Calculated properties

LC-ωPBE gives a Si dangling bond (backed by two Si and one O) near the interface of Al2O3 on Si(001) (0.6 Å into the Si from interface 2, the lower (001) face of Si against Al2O3, total charge 0, reaction: Si• + HF → Si-F + H) (remark: one path at one site in one model; the released atom ends up bonded, not free; an end point may not be fully relaxed; the path dips below its start; not checked against measurements) a relative energy of the initial state (zero: separated neutral dangling bond and HF gas molecule) of -0.08 eV.